First-principles data

[HSE06 hybrid DFT] monoclinic Lu2Ge2O7 in No. 12: lattice constant a = 6.863 Å, lattice constant b = 9.040 Å, lattice constant c = 4.960 Å
[HSE06 hybrid DFT] orthorhombic Ga2AlP3 in No. 21: lattice constant a = 5.464 Å, lattice constant b = 16.40 Å, lattice constant c = 5.464 Å, density = 3.518 g/cm³, mean distance to the nearest neighbour = 2.365 Å, mean distance from Ga to its 4 nearest neighbours = 2.367 Å